Compound  Symmetry  System  Method  Result
SnGe4Si  Cm  (010) surface, 6.1 Å film, hydrogen-capped  DFT (r2SCAN)  ionization energy 4.74 eV
SnO2  #227  (001) slab, thickness t = 9.0 Å  DFT (r2SCAN)  nearest-neighbor distance averaged over all atoms 2.071 Å; distance between the top and bottom atomic planes of the slab 7.125 Å; shortest interatomic contact 2.012 Å